Task: estimate the ωB97X-D3(BJ) result for the transition state of the gas-phase protolysis Pt(CH3)2CpI + HI → Pt(CH3)CpI2 + CH4 (singlet path, step 1 of 2).
Answer: length of the Pt–C bond that is cleaved in the reaction 2.24 Å, Mayer bond order of the Pt–C bond broken in the reaction 0.60, length of the H–I bond that is cleaved in the reaction 2.15 Å, Mayer bond order of the H–I bond broken in the reaction 0.48, r(Pt–I) for the bond made in the reaction 3.74 Å and platinum-iodine bond order from Mayer analysis for the bond that the reaction forms 0.08

Q: What does ωB97X-D3(BJ) give for the transition state of the gas-phase ligand exchange Pt(CH3)2(cod) + SiH2I2 → Pt(CH3)(cod)I + SiH2ICH3 (singlet path, step 1 of 2; cod: 1,5-cyclooctadiene)?
A: The length of the Pt–C bond that is cleaved in the reaction is 2.04 Å, the Mayer bond order of the Pt–C bond broken in the reaction is 1.00, the length of the Si–I bond that is cleaved in the reaction is 2.66 Å, the Mayer bond order of the Si–I bond broken in the reaction is 0.83, the r(Pt–I) for the bond made in the reaction is 3.83 Å and the platinum-iodine bond order from Mayer analysis for the bond that the reaction forms is 0.07.

Q: What does ωB97X-D3(BJ) give for an intermediate of the gas-phase silylation Pt(CH3)2(cod) + Si2Cl6 → Pt(SiCl3)(CH3)(cod) + SiCl3CH3 (singlet, whose only reacting bonds are the old Pt-C and the new Pt-Si; cod: 1,5-cyclooctadiene)?
A: The length of the Pt–C bond that is cleaved in the reaction is 2.10 Å, the Mayer bond order of the Pt–C bond broken in the reaction is 1.13, the scissile Si–Si bond distance is 3.32 Å, the MBO(Si–Si), bond broken by the reaction is 0.08, the r(Pt–Si) for the bond made in the reaction is 2.30 Å and the platinum-silicon bond order from Mayer analysis for the bond that the reaction forms is 0.85.